Simulation summary

| crystal | space group | case | functional | remark | result |
|---|---|---|---|---|---|
| Au2Zn2In | P4/mbm | - | r2SCAN+SOC | - | E_form -0.16 eV/atom |
| HfTi2N2 | Immm | (010) surface, 8.2 Å slab | r2SCAN | - | theoretical band gap 0.00 eV |
| Ti2Rh | I4/mmm | (110) surface, 4.3 Å slab | HISS | - | N(E) within ~0.2 eV of EF 0.871 states/eV per atom |
| ordered Cd0.8Zn0.2Te | I-4 | neutral interstitial Zn, 30-atom supercell, elemental reference states | vdW-DF3-opt2 | doubtful: it includes the strain energy of another functional's geometry | formation enthalpy 1.60 eV |
| NaAgO | Cmme | neutral Na vacancy, 24-atom supercell, elemental reference states | r2SCAN | - | formation enthalpy 2.82 eV |
| Ba9In4 | I4/m | (101) surface, 16.2 Å slab | r2SCAN | - | WF 2.23 eV |
| Ag5BiTe6 | C2/m | neutral Ag on the Te site (site 2 of 2), 36-atom supercell | HSE06 | - | N(E) within ~0.4 eV of EF 0.415 states/eV per atom |
| Pu2Ni2Sn | P4/mbm | (100) surface, 3.5 Å slab | PET-OMat-S (machine-learned potential) | not the ground state | specific surface energy 1.25 J m⁻² |
| CrCdO6I | P312 | (11-20) surface, 10.2 Å slab | PBEsol | not the ground state; doubtful: two programs disagree under PBEsol | largest local magnetic moment (spin contribution) 2.154 Bohr magnetons |
| NdRh2Ge2 | I4/mmm | (100) surface, 4.1 Å slab | r2SCAN | - | WF 4.11 eV |
| Mg3Zn8Sn | P3m1 | neutral Zn vacancy (site 3 of 4), 36-atom supercell | LDA | - | N(E) within ~0.4 eV of EF 0.319 states/eV per atom |
| Mg4Pt2Ga3 | C2/m | (100) surface, 13.6 Å slab | EV93 | - | WF 2.80 eV |
| Pd2NiSn4 | R-3m | - | MACE-MPA-0 (machine-learned potential) | without LO-TO splitting | highest Γ-point phonon frequency 200 1/cm |
| ZrSi2O6 | C2/c | (001) surface, 5.1 Å film | PBEsol | - | specific surface energy 1.52 J m⁻² |
| RbLiPbCl6 | P312 | (11-20) surface, 6.6 Å slab | LDA | - | valence band maximum below the vacuum level 7.32 eV |
| Sc4CdGa11 | Amm2 | dopants close together | LDA | doubtful: it includes the strain energy of another functional's geometry | pair interaction energy E_int (negative values indicate attraction) -0.016 eV |
| Sc3PtGa5 | P-62m | neutral Ga on the Sc site, 27-atom supercell | HISS | - | N(E) within ~0.4 eV of EF 0.191 states/eV per atom |
| BaOsF6 | R-3m | - | SevenNet-l3i5+D3(BJ) (machine-learned potential) | - | atomic volume 15.3 Å3/atom |
| SrGeF | - | (11-20) thin film, film thickness ~8 Å, plane indexed on the ordered lattice | HSEsol | - | theoretical min. direct gap 0.706 eV |
| Sc4SbTe3 | Cmmm | Sb-site Sn, on 1 of 4 sublattice sites | PBEsol | - | ΔE_sub 0.56 eV |
| WAs2 | C2/m | (010) surface, 8.2 Å slab | r2SCAN | - | WF 4.89 eV |
| Al4AsSb3 | P3m1 | - | PBEsol | - | Debye temperature from elastic constants 294.6 K |
| LuInI6 | C2 | ultrathin sheet, 1 ML | r2SCAN+D3(BJ) | - | E_form -1.29 eV/atom |
| L12 CrPd3 | - | neutral Cr on the Pd site, 32-atom supercell, Cr-rich conditions | r2SCAN | - | formation enthalpy -0.12 eV |